Computed values

CsCu₄S₃ [No. 123] by r²SCAN+SOC → DOS within ~0.4 eV of EF 0.510 states/eV per atom
Ti₃VC₂N₂ [No. 123], Sn_V center, 1 out of 4 by SG4 → DOS within ~0.4 eV of EF 0.406 states/eV per atom
MAX-phase Ti₂GaN, Sn_Ga center, 1 out of 8 by PBEsol → DOS within ~0.4 eV of EF 0.444 states/eV per atom
Ca₂Pd₄InSb₃ [No. 115], neutral In_Pd center (site 3 of 3), periodic cell with 30 atoms by r²SCAN+rVV10+SOC → DOS within ~0.4 eV of EF 0.431 states/eV per atom
La₈RhGe₅ [No. 82], neutral Rh_La center (9-fold site), periodic cell with 28 atoms by r²SCAN+SOC → DOS within ~0.4 eV of EF 0.561 states/eV per atom
SrLa₃Rh₈ [No. 160], neutral Sr_La center (next to 1 La, 12 Rh and 3 Sr), periodic cell with 36 atoms by GAM → DOS within ~0.4 eV of EF 0.869 states/eV per atom
Ce₂YCd₉ [No. 71] by LDA → DOS within ~0.4 eV of EF 1.733 states/eV per atom, spin polarization near EF 54.09 %, highest spin magnetic moment among all atomic sites 0.766 μ_B
Fe₁₁Si₅ [No. 221] by r2SCAN → DOS within ~0.4 eV of EF 0.721 states/eV per atom, spin polarization near EF -10.19 %, highest spin magnetic moment among all atomic sites 2.828 μ_B
Mg₂La₃In [No. 12], Ge_In center, 1 out of 4 by LDA → DOS within ~0.4 eV of EF 0.925 states/eV per atom
Ni3Ti-type TiPt₃, substitutional vanadium impurity at the titanium site (site 2 of 2), 1 out of 8 by PBEsol → DOS within ~0.4 eV of EF 0.638 states/eV per atom, spin polarization near EF 19.66 %, total magnetization of the cell 1.378 μ_B, highest spin magnetic moment among all atomic sites 1.284 μ_B
Hf₃ZrRu₄ [No. 47] by OFR2 → DOS within ~0.4 eV of EF 0.285 states/eV per atom
SrMg4AgZn2 [R-3m], Cd substituting for Ag, 25% Cd by HSE06 → DOS within ~0.4 eV of EF 0.360 states/eV per atom
Zr₆CO [No. 155], neutral Cᵢ center, periodic cell with 32 atoms by r2SCAN → DOS within ~0.4 eV of EF 0.756 states/eV per atom
Y₂Ni₄GeSb₃ [No. 115] by r²SCAN+SOC → DOS within ~0.4 eV of EF 0.463 states/eV per atom
CaPd₄In₂Sn [No. 166], Ge_Sn center, with 25% germanium by MVS → DOS within ~0.4 eV of EF 0.338 states/eV per atom
HfTiRh₆ [No. 123], Na_Hf center, 1 out of 4 by r2SCAN → DOS within ~0.4 eV of EF 0.863 states/eV per atom